DFT results

[r²SCAN+rVV10] triclinic C₂₄H₂₂N₂O₂₂V₂ (P1̄, triclinic): minimum H–O interatomic distance = 0.97 Å, minimum H–C interatomic distance = 1.08 Å, minimum C–O interatomic distance = 1.23 Å, minimum N–C interatomic distance = 1.33 Å, first-neighbor distance r(C–C) = 1.39 Å, minimum V–O interatomic distance = 2.02 Å
[r2SCAN] tetragonal Ti-V-Ni compound Ti₄VNi₃ (P4/mmm, tetragonal): minimum Ti–Ni interatomic distance = 2.59 Å, minimum Ti–V interatomic distance = 2.70 Å
[r2SCAN] tetragonal Ti-In compound Ti₅In₄ (I4/mmm, tetragonal): first-neighbor distance r(Ti–Ti) = 2.81 Å, first-neighbor distance r(In–In) = 2.91 Å, minimum Ti–In interatomic distance = 2.92 Å
[r²SCAN+rVV10] tetragonal lead europium tin telluride PbEu₂SnTe₄ (P4/mmm, tetragonal): minimum Sn–Te interatomic distance = 3.21 Å, minimum Eu–Te interatomic distance = 3.24 Å, minimum Pb–Te interatomic distance = 3.24 Å
[r2SCAN] monoclinic La-Au-Sn compound La₃Au₄Sn₂ (C2/m, monoclinic): minimum Au–Sn interatomic distance = 2.76 Å, minimum La–Au interatomic distance = 3.19 Å
[r2SCAN] hexagonal Ta-Ni-Ga compound Ta₂NiGa₃ (P6₃/mmc, hexagonal): minimum Ni–Ga interatomic distance = 2.45 Å, first-neighbor distance r(Ta–Ta) = 2.86 Å
[r2SCAN] cubic rubidium magnesium fluoride Rb₆MgF₈ (Fm3̄m, cubic): minimum Mg–F interatomic distance = 2.05 Å, minimum Rb–F interatomic distance = 2.73 Å
[r2SCAN] orthorhombic Ti₅Si₂As₂ (Cmce, orthorhombic): first-neighbor distance r(Si–Si) = 2.41 Å, minimum Ti–As interatomic distance = 2.59 Å, minimum Ti–Si interatomic distance = 2.59 Å
[r2SCAN] Y3AuAl2 (P4/mmm): minimum Y–Au interatomic distance = 3.09 Å, minimum Y–Al interatomic distance = 3.15 Å
[r²SCAN+rVV10] BeIn2I4 (P21): minimum Be–I interatomic distance = 2.41 Å, minimum In–I interatomic distance = 3.33 Å
[r2SCAN] tetragonal Ti-Nb-Pd compound Ti₂NbPd (P4/mmm, tetragonal): minimum Ti–Nb interatomic distance = 2.76 Å, minimum Ti–Pd interatomic distance = 2.76 Å
[r2SCAN] monoclinic Na₂Cr₂SiS₆ (C2/m, monoclinic): minimum Si–S interatomic distance = 2.30 Å, minimum Cr–S interatomic distance = 2.41 Å, minimum Na–S interatomic distance = 2.84 Å
[r²SCAN+rVV10] hexagonal sodium barium arsenide NaBaAs (P6̄2m, hexagonal): minimum Na–As interatomic distance = 3.08 Å, minimum Ba–As interatomic distance = 3.35 Å
[r2SCAN] rhombohedral Ra₂SrPoO₆ (R3̄, rhombohedral): minimum Po–O interatomic distance = 2.05 Å, minimum Sr–O interatomic distance = 2.42 Å, minimum Ra–O interatomic distance = 2.89 Å
[r2SCAN] hexagonal Tb-Cd compound TbCd₃ (P6₃/mmc, hexagonal): first-neighbor distance r(Cd–Cd) = 3.07 Å, minimum Tb–Cd interatomic distance = 3.15 Å
[r2SCAN] tetragonal gadolinium boride GdB₄ (P4/mbm, tetragonal): first-neighbor distance r(B–B) = 1.65 Å, minimum Gd–B interatomic distance = 2.74 Å
[r2SCAN] Ir2WGa (P4/mmm): minimum Ir–Ga interatomic distance = 2.64 Å, minimum Ir–W interatomic distance = 2.74 Å
[r2SCAN] MgIrZn2 (Fm-3m): minimum Ir–Zn interatomic distance = 2.66 Å, minimum Mg–Zn interatomic distance = 2.66 Å
[r2SCAN] tetragonal lanthanum ruthenium arsenide LaRuAs₂ (I4/mmm, tetragonal): minimum Ru–As interatomic distance = 2.44 Å, first-neighbor distance r(As–As) = 2.94 Å, minimum La–As interatomic distance = 3.06 Å
[r²SCAN+rVV10] monoclinic Ti₂TeSe₆ (C2/m, monoclinic): minimum Ti–Se interatomic distance = 2.52 Å, minimum Te–Se interatomic distance = 2.75 Å
[r2SCAN] orthorhombic silver ruthenium fluoride Ag₃RuF₈ (C222, orthorhombic): minimum Ru–F interatomic distance = 1.90 Å, minimum Ag–F interatomic distance = 2.11 Å
[r2SCAN] orthorhombic thorium tin carbide Th₃SnC (Cmcm, orthorhombic): minimum Th–C interatomic distance = 2.62 Å, minimum Th–Sn interatomic distance = 3.30 Å
[r²SCAN+rVV10] monoclinic FrHgSbTe₃ (P2₁/m, monoclinic): minimum Hg–Te interatomic distance = 2.83 Å, minimum Sb–Te interatomic distance = 2.84 Å, minimum Fr–Te interatomic distance = 3.88 Å
[r2SCAN] tetragonal Mn-Co-Zn compound MnCoZn (I4mm, tetragonal): minimum Mn–Co interatomic distance = 2.48 Å, minimum Co–Zn interatomic distance = 2.51 Å